DFT results

r2SCAN+rVV10 predicts that the etch step (*Ge)2(*GeI)GeI + HF(g) → (*Ge)2(*GeI)GeF + HI(g) (HF replacing I) on Ge(100)-(2×1), with one I on each dimer atom (1.28 nm² cell) (remark: not checked against measurements) has an adsorption energy of the unreacted molecule (negative = exothermic) of -0.23 eV, a net reaction energy including product desorption, relative to the separated reactants of 0.47 eV, an energy of the adsorbed products relative to the separated reactants, before desorption of 0.13 eV and a desorption energy of the gaseous reaction product of 0.34 eV. HSE06-D3(BJ)//r2SCAN+rVV10 predicts that the reaction SiH3Cl(g) → SiH2Cl* + H* (dissociative adsorption) at neighbouring atoms of two dimers in one row (bare Ge and bare Ge) on clean Si(001)-2x1 (surface supercell of 2.36 nm²) (remark: not checked against measurements) has a precursor-state adsorption energy before reaction (negative = bound) of -0.66 eV. r2SCAN+rVV10 predicts that the reaction H2O → OH* + H* (dissociative adsorption) on adsorbate-free Al(111) (surface supercell of 1.10 nm²) (remark: not checked against measurements) has a precursor-state adsorption energy before reaction (negative = bound) of -0.42 eV, an energy of reaction, from isolated reactants to product of -0.61 eV and a product energy referenced to the separated reactants, at the energetically preferred site found of -0.98 eV. r2SCAN+rVV10 predicts that the etch step CF4(g) → CF3 (on 1 Al and 1 O) + F (on 1 Al) (CF4 breaking its C-F bond) on amorphous Al₂O₃ (bare surface) (in-plane cell area of 1.11 nm²) (remark: not checked against measurements; one patch of a glass that a learned potential made) has an adsorption energy of the pre-reaction complex (negative if exothermic) of -0.33 eV and a ΔE_rxn from isolated reactants to product of -2.51 eV. RPBE//r2SCAN+rVV10 gives the etch step (*Si)2(*SiBr)SiBr + H2O(g) → (*Si)2SiBr(OH) + *SiHBr (H2O breaking the Si-Si dimer bond) on Si(100)-(2×1):Br with one Br per dimer atom (in-plane cell area of 1.18 nm²) (remark: not checked against measurements) an adsorption energy of the pre-reaction complex (negative if exothermic) of 0.41 eV. HSE06-D3(BJ)//r2SCAN+rVV10 gives the reaction Al(CH3)3(g) + H* → Al(CH3)2* + CH4(g) (exchange with a surface group; the molecule's C atom bonds to the surface group's H atom, and the rest of the molecule stays on the surface) at a surface N adatom on InN(0001)-2×2, N adatom structure, H-covered (surface supercell of 1.30 nm²) (remark: not checked against measurements) a precursor-state adsorption energy before reaction (negative = bound) of -2.18 eV, an overall reaction energy, from separated reactants to separated products of -1.38 eV, an E(adsorbed products) − E(separated reactants), before desorption of -1.66 eV and an energy cost of desorbing the gaseous product from the surface of 0.28 eV. r2SCAN+rVV10 predicts that the etch step (*O)2SiF2 + Cl2(g) → (*O)SiClF2 + *OCl (Cl2 breaking the Si-O back bond; once the site has reacted with 1 HF) on (101̄0) α-quartz SiO₂ bearing 7.6 vicinal OH groups per nm² (in-plane cell area of 1.31 nm²) (remark: not checked against measurements) has an adsorption energy of the pre-reaction complex (negative if exothermic) of -0.38 eV, a ΔE_rxn from isolated reactants to product of 1.93 eV and a net energy change from non-interacting reactants to product at the preferred site among those tested of 1.64 eV. RPBE//r2SCAN+rVV10 gives the etch step (*N)2(*NH)Si(OH) + H2O(g) → (*N)(*NH)Si(OH)2 + *NH (H2O breaking the Si-N back bond (to *N), with a neighbouring group of the surface as the proton's relay) on β-Si₃N₄(0001) surface with 6.0 OH groups and 6.0 NH groups per nm² (in-plane cell area of 1.50 nm²) (remark: not checked against measurements; the surface is metastable, as it has a lower form) an adsorption energy of the pre-reaction complex (negative if exothermic) of -0.23 eV, a ΔE_rxn from isolated reactants to product of 1.52 eV and a net energy change from non-interacting reactants to product at the preferred site among those tested of 0.43 eV. r2SCAN+rVV10 gives the etch step CH3Cl(g) → CH3 (on 3 Co) + Cl (on 3 Co) (CH3Cl breaking its C-Cl bond) on bare Co(0001) (0.84 nm² cell) (remark: not checked against measurements) an adsorption energy of the unreacted molecule (negative = exothermic) of -0.55 eV and a reaction energy referenced to the separated reactants of -2.59 eV. r2SCAN+rVV10 gives the reaction O-H* + Si2Cl6 → O-Si(SiCl3)Cl2* + HCl (first ligand exchange; SiCl3 = trichlorosilyl) on hydroxylated wurtzite ZnO(10-10), with 3.0 terminal OH, 3.0 bridging OH and 3.0 H2O per nm² (1.34 nm² cell) (remark: not checked against measurements; that state lies past the path's highest saddle) a precursor-state adsorption energy before reaction (negative = bound) of -1.12 eV. HSE06-D3(BJ)//r2SCAN+rVV10 predicts that the reaction GaCl3(g) → GaCl2* + Cl* (dissociative adsorption; GaCl2 goes to the Sb atom and Cl to the In atom) at two bonded surface atoms (bare In and bare Sb) on clean (110)-oriented InSb surface (surface supercell of 1.80 nm²) (remark: not checked against measurements) has a precursor-state adsorption energy before reaction (negative = bound) of -2.26 eV and an energy of reaction, from isolated reactants to product of -1.86 eV. r2SCAN+rVV10 predicts that the reaction AsH3(g) → AsH2* + H* (dissociative adsorption; AsH2 goes to the B atom and H to the Ge atom) at the two atoms of one dimer (bare Ge and bare B) on clean Ge(001)-2x1 (surface supercell of 2.56 nm²) (remark: not checked against measurements) has a precursor-state adsorption energy before reaction (negative = bound) of -0.90 eV, an energy of reaction, from isolated reactants to product of -1.58 eV and a product energy referenced to the separated reactants, at the energetically preferred site found of -1.96 eV. HSE06-D3(BJ)//r2SCAN+rVV10 predicts that the reaction O-H* + TiI4 → O-TiI3* + HI (first ligand exchange) on hydroxylated monoclinic HfO2(-111), with 2.3 terminal OH and 2.3 bridging OH per nm² (1.31 nm² cell) (remark: not checked against measurements) has an energy of adsorption of the unreacted species (exothermic taken as negative) of -2.43 eV, an energy of the separated products relative to the separated reactants of -2.07 eV, a ΔE from infinitely separated reactants to infinitely separated products for the best of the sites tested of -2.13 eV, an energy of reaction with all products still adsorbed, relative to the isolated reactants of -2.98 eV and a ΔE for desorption of the volatile product of 0.91 eV. r2SCAN+rVV10 gives the etch step *Al + *NH2 + HBr(g) → *Al-Br + NH3(g) (HBr turning NH2 into NH3; once the site has reacted with 1 HBr) on AlN(101̄0) surface with one terminal Al-F bond per top-layer Al and one terminal N-H bond per top-layer N (in-plane cell area of 0.93 nm²) (remark: not checked against measurements; the reference surface relaxed to a lower form) an adsorption energy of the pre-reaction complex (negative if exothermic) of -0.43 eV. r2SCAN+rVV10 gives the reaction SiH3Cl(g) → SiH3* + Cl* (dissociative adsorption) at two neighbouring atoms of a step's edge (bare C and bare C) on otherwise H-covered 4H-SiC(0001) with bilayer steps (2.62 nm² cell) (remark: not checked against measurements) a precursor-state adsorption energy before reaction (negative = bound) of -0.24 eV and an energy of reaction, from isolated reactants to product of -1.79 eV. rev-vdW-DF2//r2SCAN+rVV10 predicts that the etch step CH3Cl(g) → CH3 (on 3 Ti) + Cl (on 3 Ti) (CH3Cl breaking its C-Cl bond) on bare TiN(111) with Ti as the outermost layer (cell area 0.93 nm²) (remark: not checked against measurements; its electronic state is in doubt; r2SCAN+rVV10's magnetism here may be an artefact) has an adsorption energy of the unreacted molecule (negative = exothermic) of -0.67 eV and a reaction energy referenced to the separated reactants of -4.61 eV.